Calculated properties

Q: What does PBEsol (partly with r2SCAN force constants) + T-matrix and Boltzmann transport give for ruthenium on the aluminum site (RuAl) in wurtzite AlN in No. 186 (charge -2, 3 unpaired electrons, no free-carrier scattering, 1e20 defects/cm³, averaged over directions) (remark: the same calculation in r2SCAN missed its lab check on dopants that give free carriers; the defect's scattering is probably a little low; leaves out scattering by the defect's spin or reorientation)?
A: The lattice thermal conductivity at 300 K (free paths limited by boundaries to 20 nm) is 24.4 W/(m K), the lattice thermal conductivity at 300 K (free paths limited by boundaries to 100 nm) is 45.2 W/(m K) and the lattice thermal conductivity at 300 K (free paths limited by boundaries to 1000 nm) is 65.6 W/(m K).

Task: estimate the HSE06 (partly with r2SCAN force constants) + T-matrix and Boltzmann transport result for nitrogen on the oxygen site (NO) in wurtzite ZnO (neutral, 1 unpaired electron, 1e20 defects/cm³, averaged over directions) (remark: the same calculation in r2SCAN missed its lab check; leaves out scattering by the defect's spin or reorientation; the change in the bonds probably reaches beyond the atoms calculated).
Answer: lattice thermal conductivity at 300 K (free paths limited by boundaries to 20 nm) 10.0 W/(m K), lattice thermal conductivity at 300 K (free paths limited by boundaries to 100 nm) 18.3 W/(m K) and lattice thermal conductivity at 300 K (free paths limited by boundaries to 1000 nm) 27.6 W/(m K)

Q: What does r2SCAN + T-matrix and Boltzmann transport give for interstitial C in zinc-blende GeSi in F-43m (ordered model, charge +1, 1 unpaired electron, no free-carrier scattering, 1e20 defects/cm³) (remark: this method missed its lab check on dopants that give free carriers; leaves out scattering by the defect's spin or reorientation; the real, disordered material conducts heat much less well)?
A: The lattice thermal conductivity at 300 K (with only the defect's force-constant change, as if it had no mass) is 46.1 W/(m K).

Q: What does HSE06 (partly with r2SCAN force constants) + T-matrix and Boltzmann transport give for tungsten on the boron site (WB) in zinc blende BP in No. 216 (neutral, 1 unpaired electron, 1e20 defects/cm³) (remark: the same calculation in r2SCAN missed its lab check; leaves out scattering by the defect's spin or reorientation; rough, as its electronic state depends on the k-points; the force constants are rough)?
A: The lattice thermal conductivity at 300 K (free paths limited by boundaries to 20 nm) is 25.6 W/(m K), the lattice thermal conductivity at 300 K (free paths limited by boundaries to 100 nm) is 52.0 W/(m K) and the lattice thermal conductivity at 300 K (free paths limited by boundaries to 1000 nm) is 75.6 W/(m K).

Task: estimate the HSE06 (partly with r2SCAN force constants) + T-matrix and Boltzmann transport result for tantalum on the aluminum site (TaAl) in zinc blende AlP in No. 216 (charge +2, no free-carrier scattering) (remark: the same calculation in r2SCAN missed its lab check on dopants that give free carriers; the defect's scattering is probably a little low; from a small supercell, whose images affect the defect strongly).
Answer: lattice thermal conductivity at 300 K (1e17 defects/cm³) 104 W/(m K), lattice thermal conductivity at 300 K (1e18 defects/cm³) 96.4 W/(m K), lattice thermal conductivity at 300 K (1e19 defects/cm³) 72.2 W/(m K), lattice thermal conductivity at 300 K (1e20 defects/cm³) 32.0 W/(m K) and lattice thermal conductivity at 300 K (1e21 defects/cm³) 9.04 W/(m K)

Q: What does HSE06 (partly with r2SCAN force constants) + T-matrix and Boltzmann transport give for Ca on C's site in 4H-SiC in P63mc (4H polytype, hexagonal (h) C site, charge +3, 1 unpaired electron, Ca relaxed off the site, no free-carrier scattering, 1e20 defects/cm³, averaged over directions) (remark: the same calculation in r2SCAN missed its lab check on dopants that give free carriers; the defect's scattering is probably a little low; leaves out scattering by the defect's spin or reorientation; may not be converged in the phonon mesh; rough, as its electronic state depends on the k-points)?
A: The lattice thermal conductivity at 300 K (free paths limited by boundaries to 20 nm) is 21.7 W/(m K), the lattice thermal conductivity at 300 K (free paths limited by boundaries to 100 nm) is 41.3 W/(m K) and the lattice thermal conductivity at 300 K (free paths limited by boundaries to 1000 nm) is 63.3 W/(m K).

Q: What does r2SCAN + T-matrix and Boltzmann transport give for lead on the gallium site (PbGa) in β-Ga₂O₃ in No. 12 (octahedral Ga site, charge +1, no free-carrier scattering, 1e20 defects/cm³, averaged over directions) (remark: this method missed its lab check on dopants that give free carriers; the defect's scattering is probably a little low)?
A: The lattice thermal conductivity at 300 K (free paths limited by boundaries to 20 nm) is 5.27 W/(m K), the lattice thermal conductivity at 300 K (free paths limited by boundaries to 100 nm) is 7.87 W/(m K) and the lattice thermal conductivity at 300 K (free paths limited by boundaries to 1000 nm) is 11.4 W/(m K).

Q: What does PBEsol (partly with r2SCAN force constants) + T-matrix and Boltzmann transport give for interstitial Ta in wurtzite GaN in P63mc (charge +3, no free-carrier scattering, averaged over directions) (remark: the same calculation in r2SCAN missed its lab check on dopants that give free carriers; the defect's scattering is probably a little low; rough, as a distortion around the defect is nearly unstable)?
A: The lattice thermal conductivity at 300 K (1e17 defects/cm³) is 221 W/(m K), the lattice thermal conductivity at 300 K (1e18 defects/cm³) is 204 W/(m K), the lattice thermal conductivity at 300 K (1e19 defects/cm³) is 135 W/(m K) and the lattice thermal conductivity at 300 K (1e20 defects/cm³) is 40.9 W/(m K).

Q: What does r2SCAN + T-matrix and Boltzmann transport give for La on In's site in bixbyite In2O3 in Ia-3 (C2-symmetric In site, charge +2, no free-carrier scattering, 1e20 defects/cm³) (remark: this method missed its lab check on dopants that give free carriers; the defect's scattering is probably a little low; rough, as an atom is too loosely held to be harmonic)?
A: The lattice thermal conductivity at 300 K (with only the defect's force-constant change) is 7.46 W/(m K).

Task: estimate the r2SCAN + T-matrix and Boltzmann transport result for carbon on the zinc site (CZn) in cubic ZnTe (neutral, 1e20 defects/cm³) (remark: this method missed its lab check).
Answer: lattice thermal conductivity at 300 K (with only the defect's mass change) 16.6 W/(m K) and lattice thermal conductivity at 300 K (with only the defect's force-constant change) 10.7 W/(m K)

Q: What does HSE06 (partly with r2SCAN force constants) + T-matrix and Boltzmann transport give for substitutional iridium (IrGe) in alpha-Ge (charge -1, no free-carrier scattering) (remark: the same calculation in r2SCAN missed its lab check on dopants that give free carriers; rough, as its electronic state depends on the k-points; rough, as an atom is too loosely held to be harmonic; the force constants are rough)?
A: The lattice thermal conductivity at 300 K (1e17 defects/cm³) is 63.7 W/(m K), the lattice thermal conductivity at 300 K (1e18 defects/cm³) is 56.6 W/(m K), the lattice thermal conductivity at 300 K (1e19 defects/cm³) is 41.3 W/(m K), the lattice thermal conductivity at 300 K (1e20 defects/cm³) is 17.8 W/(m K) and the lattice thermal conductivity at 300 K (1e21 defects/cm³) is 3.97 W/(m K).

Task: estimate the PBEsol (partly with r2SCAN force constants) + T-matrix and Boltzmann transport result for selenium on the nitrogen site (SeN) in β-Si₃N₄ in No. 176 (2c (on the threefold axis) N site, charge -1, no free-carrier scattering, 1e20 defects/cm³, averaged over directions) (remark: the same calculation in r2SCAN missed its lab check on dopants that give free carriers; the defect's scattering is probably a little low; may not be converged in the phonon mesh; this method makes the pure crystal's conductivity far too high).
Answer: lattice thermal conductivity at 300 K (with only the defect's force-constant change) 87.4 W/(m K)

Task: estimate the PBEsol (partly with r2SCAN force constants) + T-matrix and Boltzmann transport result for oxygen vacancies in ZnInGaO₄ in No. 160 (ordered model, (1 Ga + 3 In)-coordinated O site, charge +2, no free-carrier scattering, 1e20 defects/cm³) (remark: the same calculation in r2SCAN missed its lab check on dopants that give free carriers; the defect's scattering is probably a little low; the real, disordered material conducts heat much less well; a lower structure may have been missed; this charge state may not be the stable one).
Answer: lattice thermal conductivity at 300 K (along c) 14.4 W/(m K)

Task: estimate the r2SCAN + T-matrix and Boltzmann transport result for substitutional tellurium (TeSi) in Si-I (neutral) (remark: this method missed its lab check; rough, as its electronic state depends on the k-points; sensitive to a small gap between the defect's levels).
Answer: lattice thermal conductivity at 300 K (1e17 defects/cm³) 163 W/(m K), lattice thermal conductivity at 300 K (1e18 defects/cm³) 154 W/(m K), lattice thermal conductivity at 300 K (1e19 defects/cm³) 120 W/(m K) and lattice thermal conductivity at 300 K (1e20 defects/cm³) 56.9 W/(m K)

Q: What does HSE06 (partly with r2SCAN force constants) + T-matrix and Boltzmann transport give for gold on the gallium site (AuGa) in cubic GaAs (neutral, 2 unpaired electrons, 1e20 defects/cm³) (remark: the same calculation in r2SCAN missed its lab check; leaves out scattering by the defect's spin or reorientation; rough, as its electronic state depends on the k-points)?
A: The lattice thermal conductivity at 300 K (free paths limited by boundaries to 20 nm) is 5.23 W/(m K), the lattice thermal conductivity at 300 K (free paths limited by boundaries to 100 nm) is 8.96 W/(m K) and the lattice thermal conductivity at 300 K (free paths limited by boundaries to 1000 nm) is 12.5 W/(m K).

Task: estimate the r2SCAN + T-matrix and Boltzmann transport result for C on O's site in monoclinic ZrO2 in P21/c (threefold O site, charge -2, no free-carrier scattering, 1e20 defects/cm³, axes a < b < c) (remark: this method missed its lab check on dopants that give free carriers; the defect's scattering is probably a little low; the host's anharmonic force constants fit less well than usual).
Answer: lattice thermal conductivity at 300 K (along a) 9.38 W/(m K), lattice thermal conductivity at 300 K (along b) 10.9 W/(m K) and lattice thermal conductivity at 300 K (perpendicular to a and b) 8.27 W/(m K)

Task: estimate the r2SCAN + T-matrix and Boltzmann transport result for Bi on Mg's site in MgO in Fm-3m (charge +3, no free-carrier scattering, 1e20 defects/cm³) (remark: this method missed its lab check on dopants that give free carriers; the defect's scattering is probably a little low).
Answer: lattice thermal conductivity at 300 K (with only the defect's force-constant change) 43.5 W/(m K)

Q: What does PBEsol (partly with r2SCAN force constants) + T-matrix and Boltzmann transport give for Br on As's site in zinc-blende InAs in F-43m (charge +2, no free-carrier scattering, 1e20 defects/cm³) (remark: the same calculation in r2SCAN missed its lab check on dopants that give free carriers; the defect's scattering is probably a little low; the host's gap nearly or wholly closes in this functional)?
A: The lattice thermal conductivity at 300 K (free paths limited by boundaries to 20 nm) is 2.53 W/(m K), the lattice thermal conductivity at 300 K (free paths limited by boundaries to 100 nm) is 4.60 W/(m K) and the lattice thermal conductivity at 300 K (free paths limited by boundaries to 1000 nm) is 7.85 W/(m K).

Task: estimate the PBEsol (partly with r2SCAN force constants) + T-matrix and Boltzmann transport result for fluorine at an interstitial site (Fᵢ) in zinc blende AlAs in No. 216 (charge -1, no free-carrier scattering, 1e20 defects/cm³) (remark: the same calculation in r2SCAN missed its lab check on dopants that give free carriers; the defect's scattering is probably a little low).
Answer: lattice thermal conductivity at 300 K (with only the defect's force-constant change, as if it had no mass) 36.3 W/(m K)

Q: What does PBEsol (partly with r2SCAN force constants) + T-matrix and Boltzmann transport give for carbon on the indium site (CIn) in wurtzite InN in No. 186 (charge +1, C relaxed off the site, no free-carrier scattering, 1e20 defects/cm³, averaged over directions) (remark: the same calculation in r2SCAN missed its lab check on dopants that give free carriers; the defect's scattering is probably a little low; from a small supercell, whose images affect the defect strongly; the host's gap nearly or wholly closes in this functional)?
A: The lattice thermal conductivity at 300 K (with only the defect's force-constant change) is 24.8 W/(m K).

Task: estimate the r2SCAN + T-matrix and Boltzmann transport result for arsenic at an interstitial site (Asᵢ) in cubic GaP (charge -1, no free-carrier scattering) (remark: this method missed its lab check on dopants that give free carriers; the defect's scattering is probably a little low; rough, as it's largely extrapolated to long waves).
Answer: lattice thermal conductivity at 300 K (1e21 defects/cm³) 8.06 W/(m K)

Q: What does PBEsol (partly with r2SCAN force constants) + T-matrix and Boltzmann transport give for iron at an interstitial site (Feᵢ) in c-BN (charge -1, 1 unpaired electron, no free-carrier scattering, 1e20 defects/cm³) (remark: the same calculation in r2SCAN missed its lab check on dopants that give free carriers; the defect's scattering is probably a little low; leaves out scattering by the defect's spin or reorientation; may not be converged in the phonon mesh; from a small supercell, whose images affect the defect strongly; sensitive to a small gap between the defect's levels)?
A: The lattice thermal conductivity at 300 K (with only the defect's force-constant change, as if it had no mass) is 255 W/(m K).

Task: estimate the r2SCAN + T-matrix and Boltzmann transport result for substitutional iridium (IrC) in C in No. 227 (charge -1, no free-carrier scattering, 1e20 defects/cm³) (remark: this method missed its lab check on dopants that give free carriers).
Answer: lattice thermal conductivity at 300 K (free paths limited by boundaries to 20 nm) 59.4 W/(m K), lattice thermal conductivity at 300 K (free paths limited by boundaries to 100 nm) 147 W/(m K) and lattice thermal conductivity at 300 K (free paths limited by boundaries to 1000 nm) 240 W/(m K)

Task: estimate the r2SCAN + T-matrix and Boltzmann transport result for vanadium on the aluminum site in alpha-Al₂O₃ in No. 167 (neutral, 2 unpaired electrons, averaged over directions) (remark: this method missed its lab check; leaves out scattering by the defect's spin or reorientation).
Answer: lattice thermal conductivity at 300 K (1e17 defects/cm³) 39.5 W/(m K), lattice thermal conductivity at 300 K (1e18 defects/cm³) 39.5 W/(m K), lattice thermal conductivity at 300 K (1e19 defects/cm³) 39.1 W/(m K), lattice thermal conductivity at 300 K (1e20 defects/cm³) 36.0 W/(m K) and lattice thermal conductivity at 300 K (1e21 defects/cm³) 25.1 W/(m K)